First-principles data

formula	space group	system	functional	V/N [A^3/atom]
As2 Hf1 P2 Zr1	Pm, monoclinic	uniaxially strained by -2.4% along [100]	DFT-PBE	18